compound  case  functional  remark  ΔEB(O 1s, initial state) with respect to the pristine-film O average [eV]  initial-state chemical shift of the O 1s XPS binding energy from the same atom's defect-free value [eV]
amorphous In-Ga-Zn oxide (In:Ga:Zn = 2:3:1)  O atom (bonded to 1 In and 2 Ga; 3.73 Å from the defect) at interstitial H (charge +1; as a hydroxyl; nearest metals Ga at 2.4 Å, Ga at 2.5 Å, Ga at 2.9 Å, Ga at 2.9 Å and In at 3.4 Å)  r²SCAN  not checked against measurements; a learned potential made the glass; without the cell's charged background, about 0.2 eV higher per unit of positive charge; with the core hole its sign may differ  -0.07  0.25